DFT results

With hybrid DFT (HSE06), we obtain for the (100) facet of gadolinium aluminate perovskite in Pnma (5.3 Å slab) an electron affinity of 2.07 eV. With DFT (PBEsol), we obtain for the (11-20) surface of InAl3PAs3 in R3m (8.1 Å film) an electron affinity of 4.24 eV. With DFT (PBEsol), we obtain for a film with its surfaces parallel to the (101̄1) planes of PbLi₂Na₂Sb₂ (~8 Å thick, indexed on the ordered crystal's axes, outermost Li replaced by Cu) an electron affinity of 3.56 eV. Calculations on the (010) facet of Al₃In₂P₃As₂ in Imm2 (8.1 Å slab) with DFT (r2SCAN) yield an electron affinity of 4.11 eV. With SCAN+rVV10, we obtain for the (010) facet of Hg₅BeTe₆ in Cm (6.7 Å slab) an electron affinity of 4.09 eV. Calculations on the (100) facet of InYSe₃ in P2₁/m (20.9 Å slab) with HSE12 yield an electron affinity of 3.57 eV. With HISS, we obtain for a sheet of AgBSe2 an electron affinity of 3.64 eV. With hybrid DFT (HSE06), we obtain for the (001) surface of wolframite-type MgMoO4 in P2/c (4.9 Å film) an electron affinity of 3.43 eV. Calculations on the (001) surface of Li4SeO5 in C2/c (7.8 Å film) with TASK yield an electron affinity of 1.00 eV. Calculations on the (001) facet of AuO in C2/c (5.1 Å slab) with DFT (PBEsol) yield an electron affinity of 5.98 eV. Calculations on N replacing O (3-fold site) in a sheet of MnTeMoO₆ (1 in every 24 substituted) with optPBE-vdW (remark: not the ground state; doubtful) yield an electron affinity of 5.61 eV. With DFT (r2SCAN), we obtain for a 2D form of H₂P₂ZrO₆ an electron affinity of 1.98 eV. With N12, we obtain for the (010) surface of CuAlSTe in Cc (15.9 Å film) an electron affinity of 3.66 eV. With MS-PBEl, we obtain for the (001) facet of aragonite calcium carbonate (7.9 Å slab) an electron affinity of 0.66 eV. With mBEEF, we obtain for the (112̄0) facet of LaScO₃ (lanthanum scandate) in P6̄m2 (8.9 Å slab) an electron affinity of 4.11 eV. With DFT (LDA), we obtain for the (001) surface of MgGeN2 in P21/c (8.3 Å film) an electron affinity of 3.91 eV. Calculations on a 2D form of SbSeCl in C2/m (1L nanosheet) with PBEsol+D3(BJ) yield an electron affinity of 4.86 eV. Calculations on the (010) surface of InAl3Sb4 in Cm (11.1 Å film) with HSE12 yield an electron affinity of 4.00 eV. Calculations on the (112̄0) facet of Zn₂CdMgTe₄ in P3m1 (6.6 Å slab) with hybrid DFT (HSE06) yield an electron affinity of 3.10 eV. With hybrid DFT (HSE06), we obtain for the (112̄0) facet of ordered CdS₀.₅Te₀.₅ in R3m (4.4 Å slab) an electron affinity of 3.29 eV. With hybrid DFT (HSE06), we obtain for the (110) surface of BeGeSb2 in I-42d (4.1 Å film) an electron affinity of 4.28 eV. With DFT (LDA), we obtain for a sheet of ZrWMoS6 in Cm (1 layer) an electron affinity of 6.08 eV. With BLYP, we obtain for a film with its surfaces parallel to the (001) planes of SrS (strontium sulphide) (thickness of about 15 Å, with substitution of the outermost Sr by Cd) an electron affinity of 5.38 eV. With vdW-DF, we obtain for the (112̄0) facet of LaBaNO in R3m (5.7 Å slab) an electron affinity of 0.74 eV.